First-principles data

## V₇Ni (space group Im-3m)
DFT-HSE06 results
calculated E_gap: 0.00 eV

## LiSr2AuO4 (space group P4/mmm), +1% biaxial strain in the (001) plane
DFT-HSE06 results
calculated E_gap: 3.00 eV

## Pt₄Ni₃PdAu₄Al₄ (space group I4mm), same cell size and shape as Pt₄Ni₃PdAu₄Ga₄
DFT-r2SCAN results
calculated E_gap: 0.00 eV

## ordered CaSb₁.₅As₀.₅P (space group P1), same cell size and shape as Ba₂Sb₃AsP₂
DFT-r2SCAN results
calculated E_gap: 0.44 eV

## BaSrMg2Si2 (space group P4mm), -3.6% uniaxial strain along [100]
DFT-HSE06 results
calculated E_gap: 0.00 eV

## C₆H₆Cl₆FeO₉Ru₂ (space group P-1), P = 1.5 GPa
TASK results
calculated E_gap: 0.78 eV

## β-PbO (space group Pbcm)
TASK results
calculated E_gap: 3.34 eV
experimental value: band gap 2.67 eV (orthorhombic, 300 K, indirect)

## Pb3Cd2S3Te2 (space group R3m)
DFT-HSE06 results
calculated E_gap: 1.09 eV